Simulation summary

Within r²SCAN, tetragonal Ti8N5 (P-4m2) is found to have a surface energy of the most stable facet and termination of 1.65 J/m^2. rhombohedral Zr3ON (R-3) was studied in r²SCAN, where its surface energy of the most stable facet and termination equals 1.51 J/m^2 and its work function of the most stable termination of the lowest-energy surface equals 4.01 eV. tetragonal Y5BSe4 (I4/m) was studied in r2SCAN+rVV10, where its surface energy of the most stable facet and termination equals 0.80 J/m^2 and its work function of the most stable termination of the lowest-energy surface equals 2.75 eV. ThNi2In (Pmma) was studied in r²SCAN, where its surface energy of the most stable facet and termination equals 0.86 J/m^2 and its work function of the most stable termination of the lowest-energy surface equals 3.97 eV. orthorhombic Ti3RhN (Cmcm) was studied in r²SCAN, where its surface energy of the most stable facet and termination equals 2.12 J/m^2 and its work function of the most stable termination of the lowest-energy surface equals 4.16 eV. Within r²SCAN, monoclinic Sc8As4Se3 (C2/m) is found to have a surface energy of the most stable facet and termination of 0.51 J/m^2 and a work function of the most stable termination of the lowest-energy surface of 3.28 eV. Within r2SCAN+rVV10, rhombohedral Y8CN3 (R-3m) is found to have a surface energy of the most stable facet and termination of 1.09 J/m^2 and a work function of the most stable termination of the lowest-energy surface of 3.91 eV. Mn3Zn5 (Cmmm) was studied in r2SCAN+rVV10, where its surface energy of the most stable facet and termination equals 1.51 J/m^2 and its work function of the most stable termination of the lowest-energy surface equals 4.35 eV. Within r²SCAN, orthorhombic LaGe (Cmcm) is found to have a surface energy of the most stable facet and termination of 0.77 J/m^2. orthorhombic TiTa6W5 (Immm) was studied in r²SCAN, where its surface energy of the most stable facet and termination equals 2.54 J/m^2 and its work function of the most stable termination of the lowest-energy surface equals 4.66 eV. Within GGA-PBEsol, Sc5Ru4Au (P4/mmm) is found to have a surface energy of the most stable facet and termination of 1.00 J/m^2 and a work function of the most stable termination of the lowest-energy surface of 2.95 eV. orthorhombic Pd4Si (Cmmm) was studied in r²SCAN, where its surface energy of the most stable facet and termination equals 1.37 J/m^2 and its work function of the most stable termination of the lowest-energy surface equals 4.80 eV. hexagonal Sc3PdAl3Ge2 (P-62m) was studied in r²SCAN, where its surface energy of the most stable facet and termination equals 1.10 J/m^2 and its work function of the most stable termination of the lowest-energy surface equals 3.91 eV. Within r²SCAN, HfZrO (Pmn21) is found to have a surface energy of the most stable facet and termination of 1.39 J/m^2 and a work function of the most stable termination of the lowest-energy surface of 4.02 eV. Y3In (P63/mmc) was studied in r²SCAN, where its surface energy of the most stable facet and termination equals 1.02 J/m^2. Within r²SCAN, rhombohedral Mo3Te4 (R-3) is found to have a surface energy of the most stable facet and termination of 0.27 J/m^2 and a work function of the most stable termination of the lowest-energy surface of 5.07 eV. Within r²SCAN, CuSi64 (R-3m) is found to have a surface energy of the most stable facet and termination of 1.34 J/m^2 and a work function of the most stable termination of the lowest-energy surface of 4.83 eV. tetragonal Sc2BC2 (I4/mmm) was studied in r²SCAN, where its surface energy of the most stable facet and termination equals 1.30 J/m^2 and its work function of the most stable termination of the lowest-energy surface equals 3.22 eV. Within r²SCAN, MgPdTe (F-43m) is found to have a surface energy of the most stable facet and termination of 0.53 J/m^2. Within r²SCAN, CaMg2Ni9 (R-3m) is found to have a surface energy of the most stable facet and termination of 1.07 J/m^2 and a work function of the most stable termination of the lowest-energy surface of 2.69 eV. ZrSe (P4/nmm) was studied in r²SCAN, where its surface energy of the most stable facet and termination equals 0.14 J/m^2 and its work function of the most stable termination of the lowest-energy surface equals 3.52 eV. Within r²SCAN, anti-CdI2-type Ti2O is found to have a surface energy of the most stable facet and termination of 1.82 J/m^2 and a work function of the most stable termination of the lowest-energy surface of 3.50 eV. monoclinic Y5Ni2 (C2/c) was studied in GGA-PBEsol, where its surface energy of the most stable facet and termination equals 1.12 J/m^2. Within r²SCAN, orthorhombic TaNb (Cmmm) is found to have a surface energy of the most stable facet and termination of 2.16 J/m^2 and a work function of the most stable termination of the lowest-energy surface of 4.60 eV.